Relaxed structures from a DFT study of As on Ga's site in free-standing monolayer GaS

They can include metastable forms and reference structures, such as a clean host or a free molecule. Learned potentials proposed many of the starting structures, and made any amorphous part.

A slab (AsGa71S72, charge +2), relaxed in HSE06:
144
Lattice="21.5908 0 0 -10.7954 18.6982 0 0 0 21" pbc="T T F"
S 3.63 2.096 8.164
S 7.211 2.08 8.226
S 10.796 2.078 8.23
S 14.38 2.08 8.224
S 17.962 2.096 8.163
S 0 2.151 8.219
S -1.806 5.212 8.205
S 1.807 5.211 8.206
S 5.407 5.205 8.226
S 9 5.196 8.231
S 12.592 5.196 8.23
S 16.185 5.205 8.226
S -3.601 8.316 8.232
S 0.001 8.314 8.228
S 3.602 8.315 8.232
S 7.197 8.31 8.23
S 10.796 8.307 8.23
S 14.394 8.311 8.231
S -5.394 11.422 8.232
S -1.798 11.427 8.233
S 1.799 11.427 8.232
S 5.396 11.422 8.232
S 8.992 11.413 8.224
S 12.601 11.414 8.226
S -7.185 14.528 8.205
S -3.595 14.542 8.228
S 0.001 14.543 8.232
S 3.596 14.542 8.227
S 7.187 14.528 8.205
S 10.796 14.507 8.163
S -8.933 17.622 8.22
S 8.935 17.624 8.217
S -5.379 17.658 8.206
S -1.794 17.66 8.232
S 1.794 17.66 8.232
S 5.38 17.658 8.205
Ga 0.002 0.001 8.812
Ga 3.677 0.051 9.244
Ga 17.916 0.052 9.244
Ga 1.883 3.158 9.244
Ga 19.707 3.159 9.245
Ga 9.002 15.49 9.244
Ga 12.59 15.487 9.245
Ga 7.22 0.006 9.292
Ga 10.796 0.006 9.303
Ga 14.372 0.007 9.291
Ga 5.434 3.138 9.279
Ga 9.01 3.126 9.3
Ga 12.581 3.126 9.299
Ga 16.157 3.137 9.279
Ga 0 6.247 9.281
Ga 3.615 6.249 9.292
Ga 7.212 6.24 9.3
Ga 10.796 6.233 9.302
Ga 14.38 6.24 9.3
Ga 17.977 6.25 9.292
Ga 5.403 9.347 9.303
Ga 8.998 9.333 9.299
Ga 12.594 9.333 9.3
Ga 16.189 9.347 9.303
Ga -1.8 9.355 9.3
Ga 1.801 9.355 9.299
Ga 7.192 12.443 9.291
Ga 10.795 12.424 9.279
Ga 14.401 12.443 9.292
Ga -3.594 12.462 9.3
Ga 0.001 12.466 9.302
Ga 3.595 12.462 9.299
Ga -5.385 15.575 9.281
Ga -1.793 15.581 9.299
Ga 1.795 15.581 9.299
Ga 5.387 15.575 9.28
As 0.002 0.001 11.613
Ga 3.68 0.073 11.695
Ga 17.916 0.072 11.695
Ga 1.903 3.15 11.695
Ga 5.436 3.139 11.749
Ga 16.156 3.138 11.749
Ga 19.689 3.15 11.695
Ga 0.001 6.236 11.741
Ga 10.795 12.422 11.749
Ga 9.02 15.48 11.695
Ga 12.572 15.476 11.695
Ga -5.395 15.581 11.741
Ga 5.396 15.581 11.739
Ga 7.209 0.009 11.759
Ga 10.796 0.006 11.767
Ga 14.383 0.01 11.758
Ga 9.009 3.125 11.764
Ga 12.583 3.125 11.764
Ga 3.612 6.239 11.759
Ga 7.211 6.24 11.764
Ga 10.796 6.233 11.766
Ga 14.381 6.24 11.764
Ga 17.98 6.239 11.759
Ga 5.404 9.347 11.767
Ga 8.998 9.334 11.764
Ga 12.594 9.335 11.764
Ga 16.189 9.346 11.768
Ga -1.799 9.351 11.762
Ga 1.801 9.351 11.762
Ga -3.597 12.465 11.762
Ga 0.001 12.466 11.765
Ga 3.599 12.465 11.762
Ga 7.2 12.451 11.758
Ga 14.393 12.452 11.758
Ga -1.797 15.582 11.762
Ga 1.799 15.582 11.762
S 0 1.972 12.689
S -9.088 17.713 12.689
S 9.09 17.714 12.691
S 3.611 2.085 12.829
S 7.199 2.08 12.826
S 10.796 2.079 12.837
S 14.393 2.08 12.826
S 17.981 2.084 12.828
S -1.785 5.159 12.814
S 1.786 5.159 12.814
S 5.401 5.195 12.826
S 8.997 5.195 12.835
S 12.594 5.195 12.835
S 16.191 5.194 12.826
S -3.595 8.302 12.831
S 0.001 8.292 12.822
S 3.596 8.303 12.83
S 7.198 8.31 12.837
S 10.796 8.31 12.835
S 14.394 8.31 12.837
S -5.403 11.434 12.831
S -1.801 11.426 12.831
S 1.802 11.426 12.831
S 5.404 11.434 12.83
S 8.998 11.424 12.826
S 12.594 11.425 12.826
S 0.001 14.546 12.831
S 10.796 14.529 12.828
S -7.22 14.573 12.814
S -3.614 14.553 12.822
S 3.615 14.553 12.822
S 7.222 14.573 12.812
S -5.434 17.666 12.814
S -1.807 17.661 12.83
S 1.809 17.661 12.83
S 5.436 17.666 12.812

A slab (AsGa71S72, charge +1, net moment 1 μB), relaxed in HSE06:
144
Lattice="21.5908 0 0 -10.7954 18.6982 0 0 0 21" pbc="T T F"
S 10.796 14.498 8.046
S 7.189 8.295 8.141
S 10.796 8.292 8.135
S 14.402 8.295 8.141
S -5.385 11.409 8.131
S -1.795 11.421 8.149
S 1.795 11.421 8.149
S 5.385 11.409 8.131
S 8.987 11.399 8.113
S 12.604 11.399 8.113
S -7.171 14.51 8.087
S -3.59 14.541 8.135
S 0 14.544 8.146
S 3.591 14.541 8.135
S 7.171 14.51 8.087
S -8.936 17.612 8.084
S 8.936 17.612 8.084
S -5.386 17.662 8.125
S 5.386 17.662 8.125
S 3.583 2.105 8.162
S 7.192 2.08 8.161
S 10.796 2.077 8.158
S 14.399 2.08 8.161
S 18.008 2.105 8.162
S -1.787 5.172 8.206
S 1.788 5.172 8.206
S 5.392 5.191 8.161
S 8.994 5.186 8.153
S 12.598 5.186 8.153
S 16.199 5.191 8.161
S -3.588 8.3 8.155
S 0 8.299 8.17
S 3.589 8.299 8.155
S -1.797 17.664 8.153
S 1.798 17.664 8.153
S 0 2.051 8.257
Ga 10.795 18.573 8.963
Ga 8.99 15.502 9.111
Ga 12.601 15.502 9.111
Ga 3.636 0.022 9.17
Ga 7.205 0.003 9.217
Ga 10.796 0.003 9.224
Ga 14.386 0.003 9.217
Ga 17.955 0.022 9.169
Ga 5.406 3.126 9.232
Ga 8.999 3.116 9.225
Ga 12.592 3.116 9.225
Ga 16.185 3.126 9.232
Ga 3.603 6.235 9.237
Ga 7.199 6.227 9.221
Ga 10.796 6.222 9.215
Ga 14.392 6.227 9.221
Ga 17.989 6.235 9.237
Ga -1.798 9.349 9.226
Ga 1.798 9.349 9.226
Ga 5.394 9.337 9.21
Ga 8.994 9.325 9.197
Ga 12.597 9.325 9.197
Ga 16.197 9.337 9.21
Ga 7.188 12.437 9.179
Ga 10.796 12.425 9.158
Ga 14.403 12.437 9.179
Ga -3.595 12.46 9.204
Ga 0 12.466 9.215
Ga 3.595 12.46 9.204
Ga -5.393 15.572 9.18
Ga -1.796 15.582 9.212
Ga 1.796 15.582 9.212
Ga 5.393 15.572 9.18
Ga 1.82 3.122 9.307
Ga 19.771 3.122 9.306
Ga 0 6.241 9.265
As 0.001 0.01 11.558
Ga 3.636 0.062 11.622
Ga 17.955 0.062 11.622
Ga 10.796 12.421 11.624
Ga 7.2 12.452 11.644
Ga 14.391 12.452 11.644
Ga 9.014 15.481 11.559
Ga 12.577 15.48 11.559
Ga -5.408 15.581 11.641
Ga 5.408 15.581 11.641
Ga 7.192 0.007 11.681
Ga 10.796 0.004 11.687
Ga 14.399 0.007 11.681
Ga 5.402 3.131 11.697
Ga 8.999 3.117 11.688
Ga 12.592 3.117 11.688
Ga 16.189 3.131 11.697
Ga 7.202 6.232 11.684
Ga 10.796 6.226 11.678
Ga 14.389 6.232 11.684
Ga -3.614 6.265 11.697
Ga 0 6.271 11.725
Ga 3.615 6.265 11.697
Ga 8.997 9.331 11.659
Ga 12.594 9.331 11.659
Ga -1.804 9.368 11.689
Ga 1.804 9.368 11.689
Ga 5.405 9.357 11.672
Ga 16.186 9.357 11.672
Ga -3.604 12.473 11.666
Ga 0 12.478 11.677
Ga 3.604 12.473 11.666
Ga -1.802 15.587 11.673
Ga 1.802 15.587 11.673
Ga -1.788 3.175 11.774
Ga 1.788 3.175 11.774
S -9.085 17.644 12.575
S 9.085 17.644 12.575
S 7.2 8.313 12.74
S 10.796 8.308 12.734
S 14.391 8.313 12.74
S -5.41 11.441 12.73
S -1.806 11.45 12.744
S 1.806 11.45 12.744
S 5.41 11.441 12.73
S 9 11.421 12.71
S 12.591 11.421 12.71
S 10.796 14.517 12.686
S -7.223 14.553 12.7
S -3.619 14.557 12.726
S 0 14.556 12.742
S 3.619 14.557 12.726
S 7.223 14.554 12.7
S -5.444 17.657 12.722
S -1.811 17.661 12.746
S 1.811 17.661 12.746
S 5.445 17.657 12.722
S 3.598 2.073 12.771
S 7.193 2.076 12.754
S 10.796 2.076 12.756
S 14.398 2.076 12.754
S 17.993 2.073 12.771
S 5.402 5.202 12.762
S 8.998 5.193 12.751
S 12.593 5.193 12.751
S 16.189 5.202 12.762
S -1.82 5.257 12.792
S 1.82 5.257 12.792
S -3.61 8.34 12.756
S 0 8.349 12.77
S 3.611 8.34 12.756
S 0 2.282 12.954

A slab (AsGa71S72, charge +1, net moment 1 μB), relaxed in HSE06:
144
Lattice="21.5908 0 0 -10.7954 18.6982 0 0 0 21" pbc="T T F"
S 10.795 14.5 8.047
S 8.993 5.187 8.149
S 12.598 5.187 8.149
S 7.189 8.296 8.137
S 10.796 8.293 8.131
S 14.402 8.296 8.137
S -5.385 11.41 8.128
S -1.795 11.422 8.145
S 1.795 11.422 8.145
S 5.385 11.41 8.127
S 8.987 11.4 8.111
S 12.604 11.4 8.111
S -7.172 14.512 8.086
S -3.591 14.542 8.131
S 0 14.545 8.141
S 3.591 14.542 8.131
S 7.172 14.512 8.086
S -8.936 17.614 8.085
S 8.938 17.614 8.087
S -5.387 17.663 8.125
S -1.798 17.665 8.149
S 1.798 17.665 8.149
S 5.388 17.663 8.125
S 3.582 2.106 8.162
S 7.192 2.081 8.157
S 10.796 2.078 8.153
S 14.4 2.081 8.157
S 18.009 2.106 8.162
S -1.787 5.173 8.204
S 1.788 5.173 8.204
S 5.391 5.192 8.159
S 16.2 5.192 8.16
S -3.589 8.3 8.152
S 0 8.299 8.168
S 3.589 8.3 8.152
S 0 2.054 8.259
Ga 10.797 18.577 8.966
Ga 8.99 15.503 9.112
Ga 12.601 15.504 9.112
Ga 3.635 0.024 9.171
Ga 7.205 0.004 9.214
Ga 10.796 0.004 9.22
Ga 14.386 0.004 9.214
Ga 17.956 0.023 9.171
Ga 5.406 3.127 9.23
Ga 8.999 3.118 9.221
Ga 12.592 3.118 9.221
Ga 16.185 3.127 9.231
Ga -3.601 6.236 9.235
Ga 3.602 6.237 9.235
Ga 7.199 6.228 9.217
Ga 10.796 6.223 9.211
Ga 14.393 6.228 9.217
Ga 5.394 9.338 9.206
Ga 8.994 9.326 9.193
Ga 12.597 9.326 9.193
Ga 16.197 9.338 9.206
Ga -1.798 9.35 9.223
Ga 1.799 9.35 9.223
Ga 7.188 12.438 9.177
Ga 10.796 12.425 9.156
Ga 14.403 12.438 9.177
Ga -3.595 12.461 9.2
Ga 0 12.467 9.21
Ga 3.595 12.461 9.2
Ga -5.393 15.573 9.179
Ga -1.796 15.583 9.207
Ga 1.796 15.583 9.207
Ga 5.393 15.573 9.178
Ga 1.822 3.124 9.307
Ga 19.77 3.124 9.307
Ga 0 6.241 9.263
As -0.002 0.013 11.564
Ga 3.634 0.063 11.623
Ga 17.956 0.062 11.624
Ga 10.796 12.422 11.622
Ga 7.2 12.452 11.642
Ga 14.391 12.453 11.642
Ga 9.013 15.48 11.561
Ga 12.577 15.483 11.561
Ga -5.407 15.582 11.639
Ga 5.407 15.581 11.639
Ga 7.193 0.008 11.678
Ga 10.795 0.005 11.683
Ga 14.398 0.008 11.678
Ga 5.403 3.132 11.695
Ga 8.999 3.118 11.684
Ga 12.592 3.118 11.684
Ga 16.189 3.131 11.696
Ga 7.202 6.233 11.68
Ga 10.796 6.227 11.674
Ga 14.389 6.233 11.68
Ga -3.614 6.267 11.695
Ga 0 6.271 11.723
Ga 3.615 6.267 11.695
Ga 8.997 9.332 11.656
Ga 12.594 9.332 11.656
Ga -1.804 9.37 11.685
Ga 1.804 9.37 11.685
Ga 5.405 9.357 11.669
Ga 16.186 9.358 11.669
Ga -3.604 12.475 11.662
Ga 0 12.479 11.672
Ga 3.603 12.474 11.662
Ga -1.802 15.588 11.669
Ga 1.801 15.588 11.669
Ga -1.79 3.177 11.774
Ga 1.791 3.177 11.774
S -9.085 17.645 12.579
S 9.083 17.642 12.579
S 8.998 5.194 12.747
S 12.593 5.194 12.747
S 7.201 8.314 12.736
S 10.796 8.309 12.73
S 14.391 8.314 12.737
S -5.41 11.442 12.726
S 5.409 11.442 12.726
S 9 11.421 12.707
S 12.591 11.421 12.708
S -1.806 11.451 12.74
S 1.806 11.451 12.74
S 10.795 14.517 12.685
S -7.223 14.554 12.699
S -3.618 14.558 12.722
S 0 14.557 12.737
S 3.618 14.558 12.722
S 7.221 14.552 12.699
S -5.443 17.658 12.72
S -1.81 17.662 12.742
S 1.81 17.662 12.742
S 5.443 17.658 12.72
S 3.599 2.074 12.772
S 7.194 2.077 12.751
S 10.796 2.077 12.751
S 14.397 2.076 12.751
S 17.993 2.074 12.772
S 5.402 5.203 12.758
S 16.189 5.202 12.758
S -1.82 5.259 12.792
S 1.821 5.259 12.791
S -3.611 8.341 12.753
S 3.611 8.341 12.753
S 0 8.351 12.766
S 0.001 2.285 12.953

A slab (AsGa71S72), relaxed in HSE06:
144
Lattice="21.5908 0 0 -10.7954 18.6982 0 0 0 21" pbc="T T F"
S 10.793 14.493 7.825
S -8.927 17.601 7.833
S 8.921 17.601 7.835
S 7.179 8.284 7.947
S 10.793 8.282 7.933
S 14.407 8.283 7.948
S -5.379 11.399 7.926
S 5.373 11.399 7.925
S 8.98 11.389 7.897
S 12.605 11.389 7.897
S -7.161 14.498 7.868
S -3.589 14.541 7.934
S 3.583 14.541 7.935
S 7.155 14.498 7.868
S -5.395 17.669 7.938
S 5.389 17.67 7.939
S 7.171 2.084 7.989
S 10.793 2.079 7.977
S 14.415 2.084 7.991
S 5.375 5.181 7.991
S 8.985 5.18 7.968
S 12.6 5.18 7.968
S 16.21 5.18 7.993
S -3.579 8.285 7.975
S -0.003 8.278 8.014
S 3.573 8.286 7.974
S -1.794 11.414 7.962
S 1.788 11.414 7.962
S -0.003 14.546 7.952
S -1.804 17.67 7.966
S 1.798 17.67 7.966
S 3.531 2.121 8.065
S 18.055 2.121 8.067
S -1.774 5.129 8.129
S 1.768 5.129 8.129
S -0.003 1.994 8.155
Ga 10.793 18.464 8.848
Ga 10.793 12.427 8.934
Ga 8.978 15.514 8.88
Ga 12.607 15.515 8.88
Ga 3.6 0.004 8.993
Ga 7.19 0.003 9.035
Ga 10.793 0.003 9.038
Ga 14.395 0.003 9.036
Ga 17.985 0.004 8.995
Ga 8.987 3.112 9.043
Ga 12.599 3.112 9.044
Ga 7.183 6.217 9.037
Ga 10.793 6.216 9.022
Ga 14.402 6.217 9.038
Ga -5.387 9.33 9.014
Ga 5.381 9.33 9.013
Ga 8.989 9.321 8.99
Ga 12.597 9.321 8.99
Ga 7.181 12.434 8.964
Ga 14.403 12.434 8.965
Ga -3.597 12.459 9.004
Ga -0.003 12.467 9.023
Ga 3.591 12.459 9.004
Ga -5.4 15.574 8.975
Ga -1.8 15.585 9.016
Ga 1.795 15.585 9.017
Ga 5.394 15.574 8.976
Ga 5.379 3.121 9.084
Ga 16.207 3.121 9.086
Ga 3.593 6.226 9.084
Ga 17.993 6.226 9.085
Ga -1.797 9.341 9.053
Ga 1.791 9.341 9.053
Ga -0.003 6.235 9.164
Ga -1.757 3.077 9.292
Ga 1.752 3.077 9.291
As -0.007 0.044 11.324
Ga 9.007 15.504 11.329
Ga 12.576 15.508 11.33
Ga 3.595 0.053 11.448
Ga 10.793 12.43 11.397
Ga 7.2 12.459 11.427
Ga 14.384 12.461 11.427
Ga -5.418 15.585 11.436
Ga 5.412 15.584 11.437
Ga 7.176 0.008 11.498
Ga 10.792 0.004 11.5
Ga 14.408 0.007 11.5
Ga 17.99 0.052 11.45
Ga 5.372 3.129 11.545
Ga 8.988 3.113 11.505
Ga 12.598 3.113 11.506
Ga 16.215 3.128 11.547
Ga 7.192 6.228 11.499
Ga 10.793 6.223 11.484
Ga 14.394 6.227 11.5
Ga -3.621 6.292 11.537
Ga 3.617 6.292 11.536
Ga 8.994 9.334 11.45
Ga 12.591 9.334 11.451
Ga -5.409 9.37 11.475
Ga -1.808 9.381 11.516
Ga 1.802 9.381 11.516
Ga 5.403 9.37 11.474
Ga -3.611 12.483 11.465
Ga -0.003 12.489 11.484
Ga 3.605 12.483 11.465
Ga -1.808 15.593 11.477
Ga 1.801 15.593 11.477
Ga -0.003 6.291 11.622
Ga -1.671 3.166 11.792
Ga 1.667 3.166 11.79
S 10.793 14.518 12.442
S -9.104 17.62 12.354
S 9.096 17.615 12.354
S 7.201 8.321 12.537
S 10.792 8.312 12.528
S 14.384 8.321 12.538
S 9 11.425 12.49
S 12.585 11.425 12.491
S -5.422 11.456 12.525
S 5.415 11.455 12.524
S -7.232 14.549 12.48
S 7.224 14.546 12.481
S -3.625 14.564 12.524
S -0.003 14.567 12.546
S 3.619 14.563 12.524
S -5.452 17.65 12.527
S 5.446 17.649 12.528
S 3.595 2.054 12.619
S 7.19 2.073 12.577
S 10.793 2.076 12.568
S 14.395 2.073 12.578
S 17.992 2.054 12.62
S 5.406 5.211 12.596
S 8.997 5.194 12.561
S 12.588 5.195 12.562
S 16.18 5.211 12.597
S -3.63 8.38 12.582
S -0.003 8.4 12.619
S 3.624 8.38 12.581
S -1.814 11.474 12.552
S 1.808 11.474 12.552
S -1.815 17.662 12.554
S 1.809 17.662 12.555
S -1.862 5.337 12.661
S 1.857 5.337 12.659
S -0.001 2.568 13.175

A slab (AsGa71S72), relaxed in HSE06:
144
Lattice="21.5908 0 0 -10.7954 18.6982 0 0 0 21" pbc="T T F"
S 3.644 2.104 7.823
S 0.016 2.17 7.831
S -8.908 17.627 7.831
S 7.238 2.086 7.897
S 10.828 2.079 7.948
S -1.81 5.195 7.938
S 5.425 5.225 7.897
S 9.023 5.209 7.934
S 1.82 5.252 7.867
S -0.004 8.323 7.934
S 3.612 8.344 7.925
S 7.214 8.338 7.948
S -7.202 14.533 7.938
S -3.589 14.533 7.934
S -5.337 17.649 7.867
S -1.763 17.655 7.925
S 14.416 2.068 7.992
S 12.612 5.195 7.969
S 16.2 5.171 7.99
S -3.606 8.304 7.966
S 10.805 8.325 7.969
S 14.394 8.31 7.978
S -5.407 11.423 7.966
S -1.801 11.426 7.951
S 1.807 11.441 7.961
S 12.578 11.444 7.99
S 5.409 11.459 7.973
S 9 11.451 7.992
S 0.016 14.543 7.961
S 3.627 14.56 8.013
S 1.833 17.653 7.973
S 17.988 2.001 8.065
S 7.24 14.601 8.128
S 10.727 14.578 8.065
S 5.469 17.668 8.128
S 9.071 17.703 8.156
Ga 0.207 0.119 8.848
Ga 3.666 0.021 8.878
Ga 5.433 3.136 8.934
Ga 1.851 3.164 8.878
Ga 7.232 0.006 8.964
Ga 10.82 -0.002 9.013
Ga 9.024 3.127 8.991
Ga 12.615 3.116 9.038
Ga 19.788 3.118 8.992
Ga 0.008 6.238 8.974
Ga 10.812 6.242 9.023
Ga 14.403 6.23 9.044
Ga 17.992 6.229 9.035
Ga 3.621 6.26 8.964
Ga 7.22 6.252 8.991
Ga -5.399 9.348 9.038
Ga -1.802 9.35 9.016
Ga 1.804 9.356 9.003
Ga 5.409 9.371 9.013
Ga 9.005 9.367 9.038
Ga 12.596 9.358 9.044
Ga -3.599 12.463 9.016
Ga 0 12.465 9.023
Ga 14.39 12.468 9.035
Ga -5.389 15.586 8.975
Ga -1.791 15.582 9.003
Ga 12.595 15.578 8.992
Ga 14.402 0.001 9.084
Ga 16.199 3.101 9.085
Ga 3.604 12.474 9.052
Ga 7.202 12.472 9.084
Ga 10.785 12.478 9.085
Ga 1.809 15.582 9.052
Ga 5.397 15.581 9.163
Ga 9.009 15.641 9.291
Ga 7.255 18.68 9.291
Ga 3.658 0.051 11.327
Ga 1.873 3.142 11.327
As 10.76 18.677 11.324
Ga 7.2 0.009 11.427
Ga 5.429 3.135 11.397
Ga 19.748 3.089 11.448
Ga 0.008 6.216 11.436
Ga 3.608 6.231 11.427
Ga -5.408 15.597 11.436
Ga 12.549 15.558 11.448
Ga 9.01 3.125 11.451
Ga 12.602 3.117 11.5
Ga 16.197 3.09 11.546
Ga 7.212 6.24 11.451
Ga 10.805 6.238 11.485
Ga 14.401 6.23 11.507
Ga 17.996 6.214 11.498
Ga -1.805 9.339 11.477
Ga 1.79 9.332 11.465
Ga 5.385 9.331 11.474
Ga 16.191 9.348 11.5
Ga 9.001 9.355 11.5
Ga 12.596 9.357 11.507
Ga 3.574 12.445 11.515
Ga 7.156 12.418 11.535
Ga -3.61 12.465 11.477
Ga -0.019 12.454 11.483
Ga 10.774 12.482 11.546
Ga 14.379 12.478 11.499
Ga -1.818 15.582 11.465
Ga 1.769 15.572 11.515
Ga -0.022 18.696 11.474
Ga 3.537 18.687 11.535
Ga 5.348 15.553 11.62
Ga 8.889 15.67 11.791
Ga 7.22 18.561 11.791
S 0.09 2.01 12.353
S 3.621 2.09 12.44
S -9.01 17.771 12.353
S 7.196 2.085 12.491
S 10.783 2.079 12.538
S -1.763 5.154 12.526
S 1.812 5.165 12.479
S 5.404 5.189 12.491
S 8.996 5.194 12.529
S -0.005 8.279 12.523
S 3.585 8.278 12.524
S 7.192 8.299 12.538
S -1.819 11.415 12.546
S -7.213 14.594 12.526
S -3.628 14.554 12.523
S -5.416 17.685 12.479
S -1.834 17.663 12.524
S 14.375 2.078 12.596
S 18.015 2.088 12.62
S 12.594 5.198 12.562
S 16.201 5.193 12.578
S -3.593 8.298 12.555
S 10.798 8.308 12.563
S 14.396 8.312 12.569
S -5.406 11.437 12.555
S 1.765 11.394 12.551
S 5.353 11.368 12.581
S 8.987 11.41 12.596
S 12.597 11.434 12.578
S -0.046 14.53 12.551
S 3.521 14.498 12.617
S 10.816 14.558 12.62
S 1.726 17.65 12.581
S 7.104 14.419 12.658
S 5.244 17.64 12.658
S 8.568 17.412 13.177

A slab (AsGa71S72, charge -1, net moment 1 μB), relaxed in HSE06:
144
Lattice="21.5908 0 0 -10.7954 18.6982 0 0 0 21" pbc="T T F"
S 8.876 17.576 7.752
S 5.376 11.397 7.95
S 8.989 11.398 7.932
S 12.607 11.4 7.938
S 7.153 14.492 7.892
S 10.821 14.513 7.906
S -8.962 17.616 7.912
S 5.368 17.663 7.938
S 7.164 2.079 8.025
S 10.788 2.078 7.999
S 14.413 2.083 8.001
S 5.376 5.171 8.026
S 8.985 5.18 7.996
S 12.6 5.183 7.988
S 16.211 5.182 8.008
S -3.582 8.293 7.997
S -0.001 8.279 8.035
S 3.577 8.283 7.999
S 7.183 8.284 7.978
S 10.796 8.287 7.963
S 14.406 8.29 7.976
S -5.384 11.412 7.961
S -1.798 11.416 7.991
S 1.786 11.41 7.985
S -7.181 14.525 7.961
S -3.601 14.546 7.981
S -0.012 14.544 7.978
S 3.576 14.534 7.951
S -5.428 17.673 8.025
S -1.819 17.667 7.995
S 1.785 17.666 7.98
S 0.007 2.042 8.102
S 3.532 2.09 8.147
S 18.06 2.112 8.089
S -1.777 5.145 8.132
S 1.776 5.127 8.167
Ga 10.693 18.505 8.841
Ga 8.976 15.542 8.897
Ga 10.794 6.218 9.046
Ga -5.386 9.34 9.04
Ga 5.382 9.33 9.04
Ga 8.992 9.33 9.02
Ga 12.6 9.334 9.022
Ga 7.184 12.438 8.993
Ga 10.798 12.443 8.985
Ga 14.4 12.45 9.018
Ga -3.601 12.465 9.042
Ga -0.004 12.465 9.048
Ga 3.592 12.457 9.024
Ga -8.988 15.568 9.032
Ga 1.791 15.583 9.034
Ga 5.39 15.577 8.988
Ga 3.596 18.696 9.044
Ga 7.205 18.673 8.995
Ga 7.175 -0.001 9.082
Ga 5.373 3.11 9.135
Ga 8.98 3.107 9.071
Ga 12.601 3.109 9.059
Ga 16.215 3.114 9.096
Ga -3.591 6.225 9.102
Ga 3.595 6.222 9.116
Ga 7.181 6.214 9.066
Ga 14.407 6.217 9.057
Ga -1.796 9.34 9.076
Ga 1.793 9.337 9.076
Ga -5.407 15.58 9.058
Ga -1.809 15.585 9.051
Ga -7.244 18.679 9.138
Ga -0.013 18.696 9.057
Ga -0.007 6.228 9.185
Ga -1.729 3.068 9.297
Ga 1.735 3.057 9.328
As 21.296 0.271 11.211
Ga 10.804 12.458 11.445
Ga 9.02 15.54 11.351
Ga 10.794 -0.001 11.517
Ga 14.407 0 11.507
Ga 18.006 0.009 11.451
Ga 8.986 3.109 11.532
Ga 12.604 3.11 11.52
Ga 7.191 6.226 11.528
Ga 10.796 6.225 11.506
Ga 14.403 6.224 11.518
Ga 8.998 9.345 11.48
Ga 12.596 9.345 11.482
Ga -5.401 9.368 11.5
Ga -1.802 9.371 11.539
Ga 1.804 9.372 11.539
Ga 5.406 9.372 11.5
Ga -7.197 12.47 11.477
Ga -3.605 12.479 11.504
Ga 0.002 12.482 11.508
Ga 3.607 12.479 11.485
Ga 7.206 12.469 11.454
Ga -8.989 15.646 11.499
Ga -5.41 15.586 11.52
Ga -1.803 15.589 11.513
Ga 1.804 15.59 11.494
Ga 5.409 15.589 11.451
Ga -3.614 18.696 11.542
Ga 5.367 3.113 11.593
Ga 16.227 3.117 11.554
Ga -3.606 6.278 11.554
Ga -0.007 6.272 11.643
Ga 3.622 6.288 11.565
Ga -7.281 18.662 11.607
Ga -1.639 3.11 11.793
Ga 1.673 3.133 11.836
S 9.068 17.626 12.377
S 9.002 11.43 12.522
S 12.589 11.424 12.533
S 5.417 11.457 12.547
S -7.205 14.519 12.549
S 10.782 14.531 12.481
S 3.618 14.557 12.539
S 7.222 14.556 12.489
S 5.416 17.644 12.542
S 17.997 2.032 12.605
S 7.204 2.074 12.616
S 10.8 2.075 12.584
S 14.399 2.069 12.586
S 5.413 5.214 12.629
S 9.003 5.196 12.585
S 12.593 5.193 12.578
S 16.185 5.203 12.609
S 7.205 8.324 12.562
S 10.796 8.312 12.553
S 14.389 8.316 12.559
S -3.623 8.369 12.602
S 0.002 8.39 12.639
S 3.628 8.381 12.608
S -5.408 11.441 12.561
S -1.802 11.461 12.578
S 1.812 11.466 12.573
S -3.598 14.547 12.575
S 0.008 14.559 12.57
S -9.003 17.601 12.641
S -5.394 17.647 12.597
S -1.793 17.659 12.587
S 1.808 17.659 12.569
S 3.605 2.058 12.669
S -1.86 5.32 12.677
S 1.861 5.334 12.675
S 0.009 2.603 13.248
